First-principles data

ordered ZnS0.25Se0.5Te0.25 in Pmm2 by WC → cell volume per atom 23.4 Å³ per atom
Sn3CoMn2 in Cmmm by AM05 → net magnetic moment μ 0.83 Bohr magnetons per atom